DFT results

amorphous InGaZnO4 (cooled at 270 K/ps), Zn atom (neighbours O at 1.91 and 1.96 Å; H at 1.55 Å; nearest metal Zn at 3.03 Å; 1.55 Å from the defect) at interstitial H (charge -1; as H on metal; nearest metals Zn at 1.6 Å, Ga at 2.4 Å, Ga at 2.6 Å, Zn at 3.3 Å and Zn at 3.4 Å); r2SCAN meta-GGA (remark: not checked against measurements; a learned potential made the glass; usually not the lowest form at this charge; includes a lasting rearrangement of the glass; without the cell's charged background, about 0.2 eV higher per unit of positive charge; with the core hole its sign may differ); initial-state Zn 1s core-level shift (CLS) from the mean Zn binding energy in the defect-free film: 0.73 eV; change in the atom's initial-state Zn 1s binding energy on introducing the defect: 0.83 eV